Computed values

When Mn₃Li₃O₈ (space group R3̄m) is calculated with r²SCAN, the energy of formation is -2.0 eV/atom.
We ran r2SCAN+rVV10 on TaNbC2 (space group R-3m) and found that its energy of formation is -0.7 eV/atom.